{"formula": "NiAsSe", "sg": "P213", "xc": "PET-OMat-S (machine-learned potential)", "formation enthalpy [eV/atom]": -0.29}
{"formula": "Hg2Zn8SeS5Te4", "sg": "#160", "xc": "PBE+D3", "remark": "doubtful: it includes the strain energy of another functional's geometry", "formation enthalpy [eV/atom]": -0.37}
{"formula": "LaSeBr", "sg": "#62", "xc": "PET-MAD-S 1.6 (machine-learned potential)", "formation enthalpy [eV/atom]": -2.34}
{"formula": "Y2CdP2Br2", "sg": "#160", "xc": "r²SCAN", "formation enthalpy [eV/atom]": -1.38}
{"formula": "Td-TaIrTe4", "case": "atomically thin sheet, 1 layer", "xc": "PET-OMat-S+D3(BJ) (machine-learned potential)", "formation enthalpy [eV/atom]": -0.21}
{"formula": "IrCoGe2", "sg": "#4", "xc": "GGA-PBE", "remark": "doubtful: it includes the strain energy of another functional's geometry", "formation enthalpy [eV/atom]": -0.16}
{"formula": "Ga3P3H2", "sg": "#160", "xc": "PET-OMat-S+D3(BJ) (machine-learned potential)", "formation enthalpy [eV/atom]": -0.21}
{"formula": "fluorite-type NiSi2", "xc": "r²SCAN", "remark": "doubtful: it includes the strain energy of another functional's geometry", "formation enthalpy [eV/atom]": -0.34, "expt.": "formation enthalpy = -92.9 kJ/mol, or -0.321 eV/atom (298 K)"}
{"formula": "GeBiSbTe4", "sg": "R3m", "xc": "PET-OMat-S (machine-learned potential)", "remark": "doubtful: it includes the strain energy of another functional's geometry", "formation enthalpy [eV/atom]": -0.15}
{"formula": "Ti2MoSi6", "sg": "#21", "xc": "r²SCAN", "formation enthalpy [eV/atom]": -0.51}
{"formula": "In4Ga3BAl2Sb10", "sg": "C2", "xc": "PET-OMat-S (machine-learned potential)", "formation enthalpy [eV/atom]": -0.02}
{"formula": "Cd4HgTe5", "sg": "I-4", "xc": "r2SCAN+D4", "remark": "doubtful: it includes the strain energy of another functional's geometry", "formation enthalpy [eV/atom]": -0.47}
{"formula": "Sn2GeSiO8", "sg": "#6", "xc": "GGA-PBEsol", "formation enthalpy [eV/atom]": -1.94}
{"formula": "In5As4Sb", "sg": "#119", "xc": "MACE-MPA-0 (machine-learned potential)", "formation enthalpy [eV/atom]": -0.21}
{"formula": "SnGeO4", "sg": "#14", "xc": "GGA-PBEsol", "formation enthalpy [eV/atom]": -1.75}
{"formula": "LuScSbBi", "sg": "#160", "xc": "PW91", "remark": "doubtful: it includes the strain energy of another functional's geometry", "formation enthalpy [eV/atom]": -0.86}